Calculated properties

Within OFR2, AgBi2SbTe4 (No. 139) (remark: doubtful: it includes the strain energy of another functional's geometry) is found to have a mixing energy relative to AgSb3Te4 and AgBi3Te4 in the I4/mmm structure of 7.552 meV atom⁻¹.